Simulation summary

LDA gives K2Cu2SeS [C2/m] (remark: doubtful: it includes the strain energy of another functional's geometry) an energy of mixing ΔE_mix (reference states: KCuSe and KCuS, both in space group P63/mmc) of 2.604 meV per atom.